First-principles data

| Formula | Symmetry | System | Theory | Result |
|---|---|---|---|---|
| Sn<sub>2</sub>GaKS<sub>6</sub> | P1, No. 1 | - | r2SCAN+rVV10 | calculated density 3.44 g/cm³; E<sub>compound</sub> − E<sub>competing</sub> phases 42 meV per atom; atomization energy per atom 3.71 eV atom⁻¹ |
| BiTeCl | P6<sub>3</sub>mc, No. 186 | - | r2SCAN+rVV10 | calculated density 6.23 g/cm³; E<sub>compound</sub> − E<sub>competing</sub> phases -27 meV per atom; atomization energy per atom 2.84 eV atom⁻¹ |
| Bi<sub>2</sub>Mg<sub>2</sub>Eu | P-3m1, No. 164 | - | r2SCAN | calculated density 6.56 g/cm³; E<sub>compound</sub> − E<sub>competing</sub> phases -136 meV per atom; atomization energy per atom 2.76 eV atom⁻¹ |
| Ga<sub>8</sub>B<sub>9</sub>N<sub>9</sub>Se<sub>8</sub> | R-3m, No. 166 | - | r2SCAN+rVV10 | calculated density 4.19 g/cm³; E<sub>compound</sub> − E<sub>competing</sub> phases 4 meV per atom; atomization energy per atom 5.35 eV atom⁻¹; DOS at the Fermi level 0.00 per eV per atom |
| NiCo<sub>2</sub>Fe<sub>2</sub> | R-3m, No. 166 | - | r2SCAN | calculated density 8.45 g/cm³; E<sub>compound</sub> − E<sub>competing</sub> phases 103 meV per atom; atomization energy per atom 4.77 eV atom⁻¹; DOS at the Fermi level 0.80 per eV per atom |
| RuYSi | P4/nmm, No. 129 | ISPIN = 1 | r2SCAN | calculated density 6.30 g/cm³; atomization energy per atom 5.91 eV atom⁻¹; DOS at the Fermi level 0.58 per eV per atom |
| Ag3Ta4O12 | Im-3 | - | r2SCAN | calculated density 8.73 g/cm³; E<sub>compound</sub> − E<sub>competing</sub> phases 24 meV per atom; atomization energy per atom 6.24 eV atom⁻¹; DOS at the Fermi level 0.43 per eV per atom |
| Zr6RuTe2 | P-62m | - | PBE | calculated density 7.66 g/cm³; E<sub>compound</sub> − E<sub>competing</sub> phases -1 meV per atom; atomization energy per atom 6.01 eV atom⁻¹; DOS at the Fermi level 0.75 per eV per atom |